## Ba4Te3S (Pm-3m, No. 221)
LDA results
remark: doubtful: it includes the strain energy of another functional's geometry
ΔE_mix vs. Fm-3m BaTe and Fm-3m BaS: 61.11 meV per atom